Computed values

At the Meep, on r2SCAN level, CrPd4 (I4/m) shows a wire-grid extinction ratio (ER) at λ = 365 nm of 26.1 dB and a TM transmittance of the wire-grid polarizer at 365 nm of 68 %.
At the Meep, on r2SCAN with the gap of HSE06 level, SrLaZnRuO6 (Pc) shows a wire-grid extinction ratio (ER) at λ = 365 nm of 5.6 dB and a TM transmittance of the wire-grid polarizer at 365 nm of 86 %.
At the Meep, on r2SCAN level, ZnCr5Se8 (C2/m) (gap: HSE06, wavelength: 365, period: 100, width: 30, height: 150) shows a wire-grid extinction ratio (ER) at λ = 365 nm of 22.9 dB and a TM transmittance of the wire-grid polarizer at 365 nm of 68 %.
According to Meep, on r2SCAN, Nb5Te4 (I4/m) has a wire-grid extinction ratio (ER) at λ = 365 nm of 27.7 dB and a TM transmittance of the wire-grid polarizer at 365 nm of 65 %.
At the Meep, on r2SCAN+rVV10 level, tetragonal GdPt2Si2 (P4/nmm) shows a wire-grid extinction ratio (ER) at λ = 365 nm of 22.6 dB and a TM transmittance of the wire-grid polarizer at 365 nm of 66 %.